DFT results

* MgCdZnS3 in P3m1, ε_biax = -2.4% in the (0001) plane: HSEsol calculated minimum direct band gap 2.672 eV
* L12 Pd3Ag: hybrid DFT (HSE06) calculated electronic band gap 0.00 eV
* SiSe2 in Ibam: hybrid DFT (HSE06) calculated minimum direct band gap 2.540 eV
* InCrO2 in R-3m, ε_biax = +1% in the (11-20) plane: optB88-vdW mean density of states in a window of roughly ±0.2 eV centred on E_F 0.267 states/eV per atom, average Fermi velocity 2.206 10⁵ m/s, largest local spin magnetic moment μ_spin 2.811 μB
* RhCu in I4_1/amd: BLYP E_f 0.07 eV/atom
* Sr2CdI6 in P-31m: HSE06+D3 theoretical density 4.376 g/cc, mean nearest-neighbour (NN) spacing 3.092 Å, a 7.998 Å, lattice parameter c 7.186 Å, average distance between Sr and its 6 nearest neighbours 3.280 Å
* CsLiZnSe2 in I-4m2: MACE-MPA-0+D3(BJ) (machine-learned potential) elastic constant C44 19.59 GPa, ν (Hill average) 0.228, aggregate compressional wave velocity V_P 3.351 km/s, aggregate shear-wave velocity V_S 1.990 km/s, Debye characteristic temperature from elastic data 223.0 K
* Sr3Ag2Mg2P4 in P-3m1, ε_biax = -2% in the (10-10) plane: DFT (PBEsol) mean atomic volume 22.0 Å3/atom
* In4GaP3Sb2 in R3m, pressure: 2 GPa: DFT (PBEsol) (remark: without LO-TO splitting) highest optical phonon frequency at Γ 326 1/cm
* BaCaMg in I4mm, ε_biax = +2% in the (110) plane, all other strains zero: DFT (PBEsol) (remark: without LO-TO splitting) highest optical phonon frequency at Γ 178 1/cm
* CuTaO3 in R-3: DFT (PBEsol) static dielectric constant ε_0 25.5
* Ba2CaPb3S6 in C2/m: DFT (r2SCAN) calculated electronic band gap 2.12 eV
* MgGeN2 in I-42d, pressure: 9 GPa: DFT (r2SCAN) a 4.618 Å, lattice parameter c 8.369 Å, theoretical density 4.650 g/cc, mean nearest-neighbour (NN) spacing 1.895 Å, min. Ge–1NN distance 1.846 Å, longest Ge–neighbour distance in the first coordination sphere 1.846 Å; vs observed: MgGeN2 (Pna21) at ambient pressure: density 4.41 g/cm³ (X-ray density, X-ray powder diffraction)
* SrCa5S6 in C2/m: rSCAN (remark: doubtful: it includes the strain energy of another functional's geometry) E_f -2.44 eV/atom
* Rb4SSe in P4/mmm, ε_biax = +0.5% in the (001) plane: DFT (PBEsol) energy relative to the unstrained structure 0.169 meV per atom, average in-plane stress (tensile positive) 0.159 GPa
* Sr4Au4BiSb3 in P-43m: hybrid DFT (HSE06) mean density of states in a window of roughly ±0.4 eV centred on E_F 0.038 states/eV per atom
* half-Heusler TiIrAs: DFT (LDA) E_f -0.83 eV/atom
* ZrSiO4 in F-43m: DFT (PBEsol) E_f -3.05 eV/atom; vs observed: ZrSiO4 (zircon, I41/amd): formation enthalpy -2023.8 kJ/mol (298 K)
* PbSnSSe in P2/m, ε_biax = +1.6% in the (010) plane, all other strains zero: DFT (PBEsol) energy relative to the unstrained structure 5.405 meV per atom, average in-plane stress (tensile positive) 1.988 GPa
* MoPt2Se4Te2 in P-3m1: optB88-vdW magnetic moment 0.03 μB per atom
* KIrF6 in R-3m: hybrid DFT (HSE06) calculated electronic band gap 1.88 eV
* RbKHgTe in F-43m: PET-OMat-S (machine-learned potential) E_f -0.77 eV/atom
* Sr2AuP in Fm-3m: PBEsol+D3 (remark: without LO-TO splitting) highest optical phonon frequency at Γ 165 1/cm
* Cs3K2AgSb2 in R-3m: DFT (r2SCAN) static dielectric constant ε_0 12.2